Simulation summary

At the PBEsol level, Li2BeSi in F-43m, cubic shows an electron band mass of 0.43 m₀.

At the r2SCAN+D3(BJ) level, LiH2I in Pmmn, orthorhombic shows a density of 2.783 g/cm³, an average nearest-neighbor distance ⟨dNN⟩ of 1.782 Å, an a-axis lattice constant of 4.101 Å, a lattice parameter b of 4.107 Å, a c lattice constant of 9.627 Å and an average distance from the Li site to its 6 nearest neighbors of 3.052 Å.

At the rVV10 level, ZrSnS4 in P2/m, monoclinic shows a softest optical mode frequency at q = 0 (negative if unstable) of 32.04 1/cm.

At the MACE-MPA-0+D3(BJ) (machine-learned potential) level, ilmenite-type CaPbO3 shows a bulk modulus B of 114 GPa.

According to PBEsol, Mg5S3SeTe in Imm2, orthorhombic (+2.25% shear strain between [100] and [010]) has an elastic strain energy of 0.424 meV atom⁻¹ and a shear stress of 0.240 GPa.

At the SevenNet-l3i5 (machine-learned potential) level, Cu2SiS3 in Cmc21, orthorhombic (-3% biaxial strain in the (001) plane) shows an average volume per atom of 17.1 Å3/atom.

According to r2SCAN+rVV10, Mn8SeTe7 in P3m1 (remark: not the ground state) has an average volume per atom of 31.1 Å3/atom.

At the LDA level, Li3Te2 in P-3m1, trigonal (remark: without LO-TO splitting) shows a maximum zone-center phonon frequency (no LO-TO splitting) of 360 1/cm.

At the PBEsol level, Sc2GaP in Cmcm (+1% biaxial strain in the (001) plane, other dimensions held) (remark: without LO-TO splitting) shows a maximum zone-center phonon frequency (no LO-TO splitting) of 363 1/cm.

According to HSE06, NbO-type WN (-2% biaxial strain in the (001) plane) has a computed band gap Eg of 0.00 eV.

According to r²SCAN, YPt6Sb in P4/mmm has an average volume per atom of 16.9 Å3/atom.

According to PBEsol, RbKAg2Se2 in P4mm, tetragonal has a softest optical mode frequency at q = 0 (negative if unstable) of 36.48 1/cm.

At the DD-RSH-CAM level, Cs2AuAs in Cmcm, orthorhombic shows a computed smallest direct gap of 1.953 eV.

At the HSE06 level, CsBaBr3 in Pnma, orthorhombic shows an E_f of -2.30 eV/atom.

According to r²SCAN, MgZn2C3N6 in C2/m, monoclinic has an orientation-averaged phonon thermal conductivity at 300 K of 5.686 W m-1 K-1 and a directionally averaged lattice thermal conductivity at 300 K without isotope scattering of 5.713 W m-1 K-1.

According to PBEsol, Ga3AlAs2Sb2 in P3m1, trigonal has an E_f of -0.20 eV/atom.